Computed values

Crystal & Space group & Case & Functional & Remark & Ionisation energy [eV] \\
\hline
manganese platinum selenide (MnPtSe$_{4}$) & C2/m & sheet, 2 layers & TM & not the ground state & 5.2 \\
Mg2MnSe3 & Imm2 & (100) surface, 6.3 Å film & HSE12 & not the ground state & 6.3 \\
(11-20) CdZn$_{2}$STe$_{2}$ surface & P3m1 & 6.4 Å film & r2SCAN+SOC & - & 5.6 \\
cesium gold manganese bromide (Cs$_{2}$AuMnBr$_{6}$) & I4/mmm & (1 0 0) surface, 11.6 Å film & HISS & - & 7.4 \\